First-principles data

Within vdW-DF2, PhSH adsorbed on bare Cu(111) (adsorbed without dissociation, 1.14/nm²) (remark: the same calculation in r2SCAN+rVV10 missed its lab check) is found to have an electronic adsorption energy ΔE_ads, exothermic negative of -0.62 eV.
HfCl4 on the fully Si–H terminated Si(110) surface (adsorbed without dissociation, 0.80/nm²) was studied in RPBE-D3//r²SCAN+rVV10 (remark: not checked against measurements), where its electronic adsorption energy ΔE_ads, exothermic negative equals -0.39 eV.
Within rev-vdW-DF2, IrF6* on Ir(211) (remark: this method missed its lab check; some starts fell apart, so it may be short-lived) is found to have an adsorbate binding energy (negative = attractive) of -2.92 eV and a formation energy, ΔE_form, using solid Ir, HF gas and H2 gas as references of 3.07 eV.
Within RPBE-D3//r²SCAN+rVV10, HCl adsorbed on the hydroxylated monoclinic HfO2 (-111) surface (2.3 terminal OH/nm² and 2.3 bridging OH/nm²) (adsorbed without dissociation, 0.76/nm²) (remark: not checked against measurements; at best metastable, as a reacted form is lower in r2SCAN+rVV10) is found to have an electronic adsorption energy ΔE_ads, exothermic negative of -0.47 eV.
Within r²SCAN+rVV10, GaMe3 adsorbed on Mo(110), with half a layer of O in threefold hollows (2×1) (adsorbed without dissociation, 0.89/nm²) (remark: not checked against measurements; at best metastable, as a reacted form is lower in r2SCAN+rVV10) is found to have an electronic adsorption energy ΔE_ads, exothermic negative of -0.92 eV.
Within ωB97M-V//r²SCAN+rVV10, N2O adsorbed on OH-terminated amorphous SiO2 (4.1 OH nm⁻²) (adsorbed without dissociation, 0.69/nm²) (remark: the same calculation in r2SCAN+rVV10 missed its lab check; one small patch, and a learned potential made the glass; the surface is metastable, as it has a lower form) is found to have an electronic adsorption energy ΔE_ads, exothermic negative of -0.37 eV.
Within r²SCAN+rVV10//rev-vdW-DF2, the Si-terminated HfSi(210) slab with CH4 adsorbed (bulk axes b < c < a) (remark: the same calculation in rev-vdW-DF2 missed its lab check) is found to have an adsorbate binding energy (negative = attractive) of -0.36 eV.
Within optB88-vdW//rev-vdW-DF2, Ti(CH3)Cl3 adsorbed on the TiSi2 (131) facet terminated by silicon and titanium (C54 structure, a axis shortest, c axis longest) (remark: the same calculation in rev-vdW-DF2 missed its lab check; some starts fell apart, so it may be short-lived) is found to have an adsorbate binding energy (negative = attractive) of -3.13 eV and a formation energy ΔEf with respect to solid titanium and gaseous CH4, HCl and H2 of -6.30 eV.
AlEt3 adsorbed on hydroxylated α-Al2O3(0001), with 15.3 bridging OH per nm² (coverage 0.73 per nm², intact) was studied in r²SCAN+rVV10 (remark: not checked against measurements; counts from the monomer, though the vapour can be largely dimers), where its electronic adsorption energy ΔE_ads, exothermic negative equals -1.82 eV.
Within HSE06-D3//r²SCAN+rVV10, MeCHO adsorbed on hydroxylated monoclinic ZrO2(-111), with 4.5 bridging OH per nm² (adsorbed without dissociation, 0.75/nm²) (remark: not checked against measurements; a bond of the surface opens) is found to have an electronic adsorption energy ΔE_ads, exothermic negative of -1.41 eV.
Within RPBE//rev-vdW-DF2, B-precovered Rh(111) (23.8 B per nm²) with adsorbed RhCl(CO)2 (supercell area of 1.01 nm²) (remark: the same calculation in rev-vdW-DF2 missed its lab check on clean surfaces; the surface itself rearranges; an adsorbed state may be short-lived; it may split as it lands; the layer has a lower arrangement that the search missed) is found to have an adsorbate binding energy (negative = attractive) of -2.65 eV and an adsorption energy difference from the bare surface (positive if weaker) of -0.73 eV.
aniline adsorbed on bare Si0.5Ge0.5(100), with buckled dimers (p(2×2)) (adsorbed without dissociation, 0.82/nm²) was studied in ωB97M-V//r²SCAN+rVV10 (remark: the same calculation in r2SCAN+rVV10 missed its lab check; one random arrangement of the alloy), where its electronic adsorption energy ΔE_ads, exothermic negative equals -1.80 eV.
ClF3 adsorbate on the clean (110) face of rutile-structured TiO2 (adsorbed without dissociation, 0.87/nm²) was studied in HSE06-D3//r²SCAN+rVV10 (remark: not checked against measurements; depends on the slab's thickness; at best metastable, as a reacted form is lower in r2SCAN+rVV10), where its electronic adsorption energy ΔE_ads, exothermic negative equals -0.71 eV.
the N2H4 adsorption complex on an isolated two-dimensional MoS2 single layer (adsorbed without dissociation, 0.72/nm²) was studied in rev-vdW-DF2//r²SCAN+rVV10 (remark: not checked against measurements), where its electronic adsorption energy ΔE_ads, exothermic negative equals -0.26 eV.
Within rev-vdW-DF2, tricarbonyl(2,3-dimethylbutadiene)ruthenium adsorbed on bare RuO2(110) (adsorbed without dissociation, 0.85/nm²) (remark: the same calculation in r2SCAN+rVV10 missed its lab check) is found to have an electronic adsorption energy ΔE_ads, exothermic negative of -2.01 eV.
Within optB88-vdW//rev-vdW-DF2, RuO2 adsorbed on Ru(0001) precovered with 3.9 CO per nm² (1.02 nm² cell) (remark: the same calculation in rev-vdW-DF2 missed its lab check on clean surfaces) is found to have an adsorbate binding energy (negative = attractive) of -4.76 eV and an adsorption energy difference from the bare surface (positive if weaker) of 0.20 eV.
the Cl adatom on a bare rutile-SnO2(110) slab (coverage of 0.78 nm⁻²) was studied in r²SCAN+rVV10 (remark: not checked against measurements; depends on the slab's thickness), where its electronic adsorption energy ΔE_ads, exothermic negative equals -1.72 eV and its adsorption energy relative to ½ Cl2 equals -0.41 eV.
Within optB88-vdW//rev-vdW-DF2, SiCl4* on Si-terminated NiSi2(111) (remark: the same calculation in rev-vdW-DF2 missed its lab check) is found to have an adsorbate binding energy (negative = attractive) of -0.52 eV and an E_form (ref. HCl(g), SiH4(g), H2(g)) of -3.77 eV.
AlH3(N(CH3)3) adsorbed on Al-terminated RuAl(100) precovered with 16.7 O per nm² (supercell area of 1.07 nm²) was studied in RPBE//rev-vdW-DF2 (remark: the same calculation in rev-vdW-DF2 missed its lab check on clean surfaces; the surface itself rearranges; the layer rearranges into a lower form than its reference; an adsorbed state may be short-lived; it may split as it lands; the layer has a lower arrangement that the search missed), where its adsorbate binding energy (negative = attractive) equals 0.14 eV.
Within ωB97M-V//r²SCAN+rVV10, pyrrole adsorbed on amorphous Si3N4 with 4.3 NH2 and 4.3 NH per nm² (adsorbed without dissociation, 0.86/nm²) (remark: not checked against measurements; one small patch, and a learned potential made the glass; the surface is metastable, as it has a lower form) is found to have an electronic adsorption energy ΔE_ads, exothermic negative of -0.78 eV.
Within rev-vdW-DF2, AlEt3 adsorbed on bare W(110) (adsorbed without dissociation, 0.88/nm²) (remark: the same calculation in r2SCAN+rVV10 missed its lab check; counts from the monomer, though the vapour can be largely dimers; at best metastable, as a reacted form is lower in r2SCAN+rVV10) is found to have an electronic adsorption energy ΔE_ads, exothermic negative of -2.30 eV.
Ru(EtCp)2 adsorbed on a free monolayer of h-BN (adsorbed without dissociation, 0.74/nm²) was studied in rev-vdW-DF2//r²SCAN+rVV10 (remark: not checked against measurements), where its electronic adsorption energy ΔE_ads, exothermic negative equals -0.67 eV.
Within rev-vdW-DF2//r²SCAN+rVV10, RuCp2 adsorbed on hydroxylated β-Ga2O3(010), with 5.8 terminal OH and 5.8 bridging OH per nm² (adsorbed without dissociation, 0.73/nm²) (remark: not checked against measurements) is found to have an electronic adsorption energy ΔE_ads, exothermic negative of -0.71 eV.